Computed values

Formula, Symmetry, System, Method, Remark, Result
BN, F-43m, "Sb on B's site, charge +1, 1 unpaired electron, no free-carrier scattering, 1e20 defects/cm³", r²SCAN + T-matrix and Boltzmann transport, this method missed its lab check on dopants that give free carriers; the defect's scattering is probably a little low; leaves out scattering by the defect's spin or reorientation, "lattice thermal conductivity (T = 300 K, boundary mean free path Λb = 20 nm) 52.8 W/(m K); lattice thermal conductivity (T = 300 K, boundary mean free path Λb = 100 nm) 118 W/(m K); lattice thermal conductivity (T = 300 K, boundary mean free path Λb = 1000 nm) 184 W/(m K)"
AlN, F-43m, "antiphase boundary on (110), after sliding sideways from the ideal structure", LDA on r²SCAN geometries, not checked against measurements, planar fault energy 5990 mJ/m²
gas-phase reaction ZrCp(OiPr)3 → ZrCp(OH)(OiPr)2 + propene, -, -, transition-state theory on PBE0-D3(BJ), not checked against measurements, base-10 logarithm of the high-pressure limiting rate constant (in s⁻¹) at 200 °C -15.9; base-10 logarithm of the high-pressure limiting rate constant (in s⁻¹) at 300 °C -10.8; base-10 logarithm of the high-pressure limiting rate constant (in s⁻¹) at 400 °C -7.2
IrAl, Pm-3m, "randomly placed F atoms on Ir sites, 2.8 per 100 lattice sites, or 6% of the Ir sites", PBEsol, many defects may have changed form on relaxing, density of states at the Fermi level 0.15 states/(eV atom)
isolated O⁰–F⁰ atom pair, -, "head-on impact, CM-frame energies, lowest electronic state obtained", scalar-relativistic PBE0, not checked against measurements; the basis may hold a barely bound electron too tightly, distance of closest approach r0 at E = 30 eV 0.763 Å
low-density amorphous InGaZnO4 (4.75 g/cm³), -, "Ga atom (with a share of the trapped electrons; neighbours O at 1.87, 1.88 and 1.89 Å; nearest metal In at 2.70 Å; 1.62 Å from the defect) at an O vacancy (charge 0; the missing O was bonded to 2 In and 1 Ga; nearest metals Ga at 1.6 Å, In at 1.8 Å, In at 2.4 Å, Ga at 3.4 Å and In at 3.6 Å)", LAK on r²SCAN geometries, such values missed their lab check; a learned potential made the glass, gallium-71 quadrupolar coupling C_Q 9.8 MHz; EFG asymmetry parameter η 0.57
"2,2,6,6-tetramethyl-3,5-heptanedione (enol) adsorbed on hydroxylated monoclinic HfO2(-111), with 2.3 terminal OH and 2.3 bridging OH per nm²", -, "coverage 0.57 per nm², reacted: split into C11H19O2 (on Hf) and H (on O), 1 O-H bond opened", RPBE-D3//r²SCAN+rVV10, not checked against measurements; other products may be lower, energy change on reactive adsorption of the gas-phase molecule (negative if exothermic) -1.52 eV
corundum (Al2O3), -, "C_{O} center, charge -2, C1 symmetry, local vibrational mode: the highest of 2", RPBE at r²SCAN's lattice, "its lab check passed, but had no case like this", harmonic vibrational frequency 1009 cm^-1
InP (F-43m) at a substitutional C doping level of 6.1×10²⁰ cm⁻³ (P-site dopant fraction x = 3.12%), -, "periodic impurity array (q = 0), undoped r2SCAN+rVV10 latt. params., w/o SOC", r²SCAN, the same calculation in HSE06 missed its lab check, absorption-edge blueshift 0.207 eV; optical effective mass of holes m*_opt 0.525 mₑ; ħω_p 1.27 eV
Al2BaSi2, #139, after r2SCAN structural relaxation, PBEsol + Boltzmann transport with a constant mean free path, not checked against measurements, "transverse orbital magnetoresistance ratio averaged over three axes for field times mean free path of 100 T nm 2.4 %; transverse orbital magnetoresistance ratio averaged over three axes for field times mean free path of 1000 T nm 67 %; orbital contribution to the longitudinal magnetoresistance at Bλ = 100 T nm, averaged over x, y and z 0.39 %; orbital contribution to the longitudinal magnetoresistance at Bλ = 1000 T nm, averaged over x, y and z 5.7 %"
the aqueous cleavage of the Si-O bond of Si(OSi(OH)3)(OH)2-OSi(OH)3 (a cluster model of SiO2) by OH⁻, -, "3 further explicit waters, etchant at 1 mol/L, associative path", PBE0-D3(BJ)/SMD//B3LYP-D4, this method missed its lab check; the change with temperature is unreliable, lg(k/s⁻¹) per bond from Eyring theory at 80 °C and c(etchant) = 1 mol/L 3.5
bare TiN(100), -, "C atom (in C4F6; bonded to 2 F and 2 C; one of 2 alike) of reacted octafluorocyclobutane (split into C4F6 (on Ti) and 2 × F (on Ti)), coverage 0.86 per nm²", PBEsol ΔSCF on r²SCAN+rVV10 geometries, "its lab check passed, but had no case like this; other products may be lower", Fermi-referenced C 1s XPS binding energy calibrated to a single measured peak 290.86 eV
a-In–Ga–Zn–O with cation ratio In:Ga:Zn = 3:1:2, -, "O atom (bonded to 2 In and 2 Zn; 2.83 Å from the defect) at interstitial H (charge +1; as a hydroxyl; nearest metals Zn at 2.3 Å, Zn at 2.5 Å, Zn at 2.5 Å, In at 2.6 Å and In at 2.7 Å)", LAK on r²SCAN geometries, such values missed their lab check; a learned potential made the glass, ¹⁷O QCC (C_Q) 3.05 MHz
ScGe2, Cmcm, -, PBEsol + Boltzmann transport, the same calculation in r2SCAN missed its lab check, "electrical resistivity due to phonon scattering at 373 K, current along a 22.3 micro-ohm cm; phonon-limited electrical resistivity along b at 373 K 29.5 micro-ohm cm; electron-phonon resistivity at 373 K along [001] 14.9 micro-ohm cm; directionally averaged electron-phonon resistivity at 373 K 20.6 micro-ohm cm"
clean Cu(111), -, "ordered monolayer of the carboxylic acid C19H38O2 (R-COOH → RCOO* + ½ H2, R = octadecyl), molecular coverage 3.64 nm⁻², 1 per periodic cell", optB88-vdW on rev-vdW-DF2 geometries, not checked against measurements; noisy by about 0.05 eV, bare-substrate work function 5.08 eV
gaseous GeCl3Br, -, name: bromotrichlorogermane, binary-encounter-Bethe (BEB) theory on Hartree-Fock orbitals with an ωB97M-V threshold, not checked against measurements, peak electron-impact TICS 15.2 Å²; incident electron energy at maximum ionization cross section 68 eV
solid Ru(C11H16)(acac)2 (C11H16 has SMILES CC1=CCC2CC1CC=C2C), -, "crystalline molecular solid, C2/c symmetry, primitive-cell Z = 4", r²SCAN-D4//rev-vdW-DF2, the same calculation in rev-vdW-DF2 missed its lab check on differences between like compounds, static sublimation energy without vibrational contributions 115.1 kJ mol⁻¹; ΔH_sub(298 K) estimated as ΔE_static − 2RT 110.1 kJ mol⁻¹; static sublimation energy (D4 dispersion term only) 84.2 kJ mol⁻¹
otherwise H-covered 4H-SiC(11-20), -, "reaction PH3(g) → PH2* + H* (dissociative adsorption; PH2 goes to the Si atom and H to the C atom) at two bonded surface atoms (bare Si and bare C), 1.07 nm² cell", r²SCAN+rVV10, not checked against measurements, "adsorption energy prior to reaction, negative for binding -0.92 eV; overall reaction energy, from the separated reactants to the product -3.05 eV"
isolated B⁰–I⁰ atom pair, -, "energies in the center-of-mass system, classical scattering by the repulsive branch of the lowest state identified", scalar-relativistic Hartree-Fock, not checked against measurements, diffusion cross section at 100 eV 3.02 Å²; diffusion cross section at 300 eV 1.61 Å²; diffusion cross section at 1000 eV 0.729 Å²; diffusion cross section at 3000 eV 0.303 Å²
ZrHfO4, #65, "Co_{Zr} center, dopant-favourable growth limit, (Δμ_Co, Δμ_Zr) = (-1.77, -9.04) eV with respect to the elements", r²SCAN with HSE06 band edges, the host itself is unstable; the chemical potentials are unsure; not checked against measurements, formation energy at the VBM for charge state +2 1.04 eV; formation energy at the VBM for charge state +1 1.74 eV; formation energy at the VBM for charge state 0 2.46 eV; formation energy at the VBM for charge state -1 3.83 eV; formation energy at the VBM for charge state -2 5.90 eV; formation energy at the VBM for charge state -3 10.78 eV
surface reaction AlH2I_ads → AlHI_ads + H_ads on single-crystal Mo(110), -, -, harmonic transition-state theory on r²SCAN+rVV10//rev-vdW-DF2, the same calculation in rev-vdW-DF2 missed its lab check on barriers, log10 of the reaction probability per gas-surface collision at 300 °C 0.0
baddeleyite (ZrO2), -, F_{i} center, r²SCAN with HSE06 band edges, a lower state may be missing; a further charge may be stable, lowest stable charge state -1 e
"indium zinc oxide (amorphous, 1 In per 2 Zn)", -, "In atom (bonded to 6 O; to 5 O without the defect; 2.41 Å from the defect) at interstitial H (charge +1; as a hydroxyl; nearest metals Zn at 2.3 Å, Zn at 2.4 Å, In at 2.4 Å, Zn at 2.4 Å and In at 2.8 Å)", HSE06 on r²SCAN geometries, "such values missed their lab check, which had only other elements; a learned potential made the glass", QCC C_Q for In-115 182 MHz
transition-state structure for vapor-phase formation of CH3N(CH3)SiH2NHSiH2NH2 from HN(CH3)2 and cyclo-(NHSiH2NHSiH2), -, singlet path; second reactant: a molecular model of a silazane ring of two Si; surface modeled: silicon nitride, ωB97X-D3(BJ), -, absolute value of the imaginary frequency 521 cm^-1; Hirshfeld charge of the first reactant fragment 0.29 e
C, #227, "(Si_{C} + N_{C}) complex, lowest-energy structure taken separately for each charge", HSE06, -, "change in defect formation energy at -1.5% volumetric strain under hydrostatic deformation, charge state 0 450 meV; change in defect formation energy at +1.5% volumetric strain under hydrostatic deformation, charge state 0 -441 meV; change in defect formation energy at -2% biaxial strain in the (001) plane, most favorable orientation, charge state 0 855 meV; change in defect formation energy at +2% biaxial strain in the (001) plane, most favorable orientation, charge state 0 -1130 meV; formation energy at -1% strain under [110] uniaxial stress relative to the unstrained crystal, charge state 0, energetically most favourable orientation 189 meV; formation energy at +1% strain under [110] uniaxial stress relative to the unstrained crystal, charge state 0, energetically most favourable orientation -371 meV"
the aqueous cleavage of the Si-Si bond of Si(SiH3)F2-SiH3 (a cluster model of silicon) by HF, -, "4 further explicit waters, etchant at 1 mol/L, associative path", LC-ωPBE-D3(BJ)/SMD//B3LYP-D4, this method missed its lab check, "ΔG(separated reactants → reactant complex) at 25 °C 27.2 kJ mol⁻¹; relative Gibbs energy of TS1 (Si-F bond forming and H transfer, 25 °C, separated reactants taken as zero) 28.5 kJ mol⁻¹; Gibbs free energy of the intermediate (adduct) relative to the separated reactants at 25 °C 17.3 kJ mol⁻¹; free energy of the second transition state (Si–Si bond breaking, 2 hydrogen transfers) with respect to the isolated reactants at 25 °C 83.0 kJ mol⁻¹; Gibbs energy ΔG of the post-reactive complex relative to the reactants at infinite separation (25 °C) -91.7 kJ mol⁻¹"
a-In–Ga–Zn–O with cation ratio In:Ga:Zn = 1:1:4, -, "O atom (bonded to 2 In, 1 Ga and 1 Zn; 3.98 Å from the defect) at an O vacancy (charge 0; the missing O was bonded to 1 In and 3 Zn; nearest metals Zn at 1.5 Å, Zn at 1.7 Å, In at 1.9 Å, Zn at 2.5 Å and Zn at 3.6 Å)", r²SCAN, not checked against measurements; a learned potential made the glass; with the core hole its sign may differ, initial-state O 1s core-level binding energy shift relative to the O average in the defect-free film 0.43 eV; initial-state O 1s core-level binding energy shift relative to the same atom in the defect-free structure -0.06 eV
a-In–Ga–Zn–O with cation ratio In:Ga:Zn = 2:1:2, -, "O atom (bonded to 2 In and 2 Zn; 2.70 Å from the defect) at an O vacancy holding one H (charge +1; as H on metal; the missing O was bonded to 3 In; nearest metals In at 2.1 Å, In at 2.1 Å, In at 2.6 Å, In at 3.3 Å and Zn at 3.5 Å)", r²SCAN, such values missed their lab check; a learned potential made the glass, ¹⁷O QCC (C_Q) -1.73 MHz; EFG asymmetry parameter η 0.85
the gas-phase reaction ZrCp2Cl2 → ZrCp2Cl + Cl, -, -, RPBE//PBE0-D3(BJ), not checked against measurements, "heat of reaction, ΔH, at 298 K 384.9 kJ mol⁻¹"
gas-phase dissociative ionization e⁻ + CuCp(NCMe) → Cu(NCMe) + Cp⁺ + 2 e⁻, -, NCMe: acetonitrile, r²SCAN-D4//ωB97X-D3(BJ), not checked against measurements, 0 K thermochemical threshold energy 11.66 eV
TiO2 (rutile), -, "(100) film at +1% biaxial strain, space group Pnn2", PBEsol, not checked against measurements, "frequency of the lowest optical mode at Γ in the 24-atom cell without LO-TO splitting 22 cm^-1; highest Γ-point optical phonon frequency (24-atom cell, without LO-TO splitting) 792 cm^-1"
a-In–Ga–Zn–O with cation ratio In:Ga:Zn = 2:1:1, -, "In atom (bonded to 6 O at 2.07 to 2.40 Å), non-defective cell, melt-quench realization 7", r²SCAN with semicore states, "such values missed their lab check, which had only other elements; a learned potential made the glass", QCC C_Q for In-115 -228 MHz